Computed values

single Cu adatom at a B-type step on Cu(111) with 50% Ru in the edge row, at every other site by RPBE (remark: the same calculation in r2SCAN+rVV10 missed its lab check on metal adatoms; the added element's arrangement is assumed) → E_ads at the step foot (vs. free atom, negative = bound) -2.951 eV